DFT results

- Te4V2Zr (space group C2/m, #12): r2SCAN+rVV10 total magnetic moment per atom 0.0 μ_B/atom
- MgNi2Y2 (space group P4/mbm, #127): r²SCAN total magnetic moment per atom 0.0 μ_B/atom
- B3NaNiO7 (space group Cmme, #67): r2SCAN+U total magnetic moment per atom 0.0 μ_B/atom
- Ge2I6Pb (space group R-3m, #166): HSE06+D3 total magnetic moment per atom 0.0 μ_B/atom
- defect chalcopyrite zinc gallium telluride: HSEsol total magnetic moment per atom 0.0 μ_B/atom
- Be3Ta (space group R-3m, #166): r²SCAN total magnetic moment per atom 0.0 μ_B/atom
- Sc4PSe3 (space group Cmmm): r²SCAN total magnetic moment per atom 0.0 μ_B/atom
- O4Sc2Zn (space group C2/m, #12): r2SCANh total magnetic moment per atom 0.0 μ_B/atom
- CuSe2Tm (space group P3m1, #156): r2SCANh (remark: 4f moments left out) total magnetic moment per atom 0.0 μ_B/atom
- Mn3NiO12Y4 (space group P-1, #2): r2SCAN+U total magnetic moment per atom 0.7 μ_B/atom
- AsCu3Te4 (space group I-42m, #121): r²SCAN total magnetic moment per atom 0.0 μ_B/atom
- Ho2S (space group Pnma): r²SCAN (remark: 4f moments left out) total magnetic moment per atom 0.0 μ_B/atom
- BaSrSm4O8 (space group Pmc21): r2SCAN+rVV10 (remark: 4f moments left out) total magnetic moment per atom 0.0 μ_B/atom
- rock salt calcium oxide (space group Fm-3m, #225): r2SCAN+rVV10 total magnetic moment per atom 0.0 μ_B/atom
- Li4RhH4 (space group I4/m): r²SCAN total magnetic moment per atom 0.0 μ_B/atom
- samarium arsenate (space group I41/a, #88): r²SCAN (remark: 4f moments left out) total magnetic moment per atom 0.0 μ_B/atom
- As2NiU (space group P4/nmm, #129): r²SCAN total magnetic moment per atom 0.0 μ_B/atom
- N3Sc2Y (space group P-3m1, #164): r2SCANh total magnetic moment per atom 0.0 μ_B/atom
- YScSe3 (space group Pnma): r²SCAN total magnetic moment per atom 0.0 μ_B/atom
- AlC2Cr3 MAX phase: PBEsol total magnetic moment per atom 0.2 μ_B/atom
- Ti3In2N (space group P4132): r²SCAN total magnetic moment per atom 0.0 μ_B/atom
- ytterbium(II) bromide (space group Pnnm, #58): r²SCAN total magnetic moment per atom 0.0 μ_B/atom
- ZrFe4P2 (space group P42/mnm): r²SCAN total magnetic moment per atom 1.3 μ_B/atom
- Sm2TeTl (space group Fm-3m, #225): HSE06 (remark: 4f moments left out) total magnetic moment per atom 0.0 μ_B/atom